Hf(NEtMe)4 adsorbed on α-quartz SiO2(0001) with 9.7 geminal silanols per nm² (intact molecule, surface coverage 0.70 nm^-2) was studied in rev-vdW-DF2//r2SCAN+rVV10 (remark: the same calculation in r2SCAN+rVV10 missed its lab check; at best metastable, as a reacted form is lower in r2SCAN+rVV10), where its adsorption energy (negative if bound) equals -0.63 eV.
H2 adsorbed on fluorinated α-Al2O3(0001), with 15.3 bridging F per nm² (coverage 0.73 per nm², intact) was studied in ωB97M-V//r2SCAN+rVV10 (remark: not checked against measurements), where its adsorption energy (negative if bound) equals -0.05 eV.
Within RPA+rSE@PBEsol//r2SCAN+rVV10, aniline adsorbed on Si(111), with one H on each top Si atom (coverage 0.87 per nm², intact) (remark: not checked against measurements) is found to have an adsorption energy (negative if bound) of -0.38 eV.
Within rev-vdW-DF2, CF adsorbed on Ru(0001), with a full layer of H in fcc hollows (coverage 0.99 per nm², intact) (remark: not checked against measurements; at best metastable, as a reacted form is lower in r2SCAN+rVV10; a bond of the surface opens) is found to have an adsorption energy (negative if bound) of -4.17 eV.
Within ωB97M-V//r2SCAN+rVV10, EtSH adsorbed on Si0.5Ge0.5(100), with OH on each dimer's Si and H on its Ge, on alternate sides of the row (intact molecule, surface coverage 0.82 nm^-2) (remark: not checked against measurements; one random arrangement of the alloy) is found to have an adsorption energy (negative if bound) of -0.53 eV.
acetylacetone (enol) adsorbed on amorphous Si3N4 with 4.3 NH2 and 4.3 NH per nm² (intact molecule, surface coverage 0.86 nm^-2) was studied in HSE06-D3//r2SCAN+rVV10 (remark: not checked against measurements; one small patch, and a learned potential made the glass; the surface is metastable, as it has a lower form), where its adsorption energy (negative if bound) equals -0.75 eV.
Within RPBE-D3//r2SCAN+rVV10, NH2 adsorbed on bare rutile TiO2(110) (coverage 0.87 per nm², intact) (remark: not checked against measurements; depends on the slab's thickness) is found to have an adsorption energy (negative if bound) of -1.04 eV.
Within HSE06-D3//r2SCAN+rVV10, MoOCl4 adsorbate on a hydroxylated monoclinic HfO2(-111) surface with terminal and bridging OH coverages of 2.3 and 2.3 per nm², respectively (intact molecule, surface coverage 0.76 nm^-2) (remark: not checked against measurements; partly dissociated, with a bond stretched by over 18%; a bond of the surface opens) is found to have an adsorption energy (negative if bound) of -2.84 eV.
Within RPBE-D3//r2SCAN+rVV10, atomic F adsorbed on hydroxylated rutile SnO2(110), with 4.7 terminal OH and 4.7 bridging OH per nm² (coverage 0.78 per nm²) (remark: not checked against measurements; depends on the slab's thickness; at best metastable, as a reacted form is lower in r2SCAN+rVV10) is found to have an adsorption energy (negative if bound) of -1.25 eV and an adsorption energy (against half a free F2 molecule) of -0.27 eV.
atomic S adsorbed on Ir(111), with a quarter layer of O in fcc hollows (2×2) (surface coverage 0.98 /nm²) was studied in vdW-DF2 (remark: not checked against measurements), where its adsorption energy (negative if bound) equals -3.90 eV.